| Crystal | Symmetry | System | Theory | Volume [Å³ per atom] |
|---|---|---|---|---|
| monoclinic Ba3 Cd2 Sb4 Sr1 | #8 | - | r²SCAN | 37.3 |
| trigonal Mo1 P2 V1 | #164 | - | GGA-PBEsol | 13.5 |
| triclinic As1 Au2 In1 S4 | #1 | under 6 GPa | LDA | 18.8 |
| rhombohedral Au3 In2 P5 | #160 | - | MACE-MPA-0 (machine-learned potential) | 23.4 |
| Sc2N | P-3m1 | - | WC | 15.8 |
| tetragonal Ag1 P2 Se2 Tl3 | #115 | - | r²SCAN | 28.5 |
| monoclinic F5 W1 | #15 | +1.2% isotropic strain within the (001) plane | rVV10 | 14.2 |
| tetragonal As2 Ga1 In1 | #122 | - | r²SCAN | 25.5 |
| tetragonal Ba1 Cl4 Sr1 | #129 | SL with (m, n) = (2, 2) | r²SCAN | 30.7 |
| berndtite (SnS2) | #164 | - | LDA | 21.4 |
| trigonal Al3 As4 N2 Sb3 | #156 | - | N12 | 21.8 |
| rhombohedral Hf1 O3 Zn1 | #148 | - | LDA+U | 11.0 |
| trigonal As1 Ga3 In1 N3 | #156 | - | PET-OMat-S (machine-learned potential) | 15.4 |
| Cs6AgAuO2 | P-6m2 | - | GGA-PBEsol | 37.0 |
| tetragonal Mg1 S1 Se1 Zn1 | #115 | - | r2SCAN+D4 | 22.5 |
| orthorhombic Pb2 S1 Sn1 Te2 | #44 | - | TM | 30.2 |
| CdHe2TiF6 | Fm-3m | - | GGA-PBEsol | 13.7 |
| orthorhombic Pd2 Ti3 W1 | #65 | under 1.5 GPa | PET-MAD-S 1.6 (machine-learned potential) | 15.5 |
| In4O4I3Br | Cm | - | r2SCAN+D3(BJ)-ATM | 23.3 |
| cubic Ba2 La1 O6 Sb1 | #225 | - | r²SCAN | 16.3 |
| tetragonal Au1 Ti2 V1 | #123 | - | mBEEF | 15.6 |
| monoclinic Ge1 O4 Si1 | #9 | +1.6% isotropic strain within the (001) plane | r²SCAN | 16.0 |
| InSnI2Br | Cm | - | r²SCAN | 40.8 |
| tetragonal B3 N2 P1 | #119 | under 6 GPa | vdW-DF3-opt1 | 7.5 |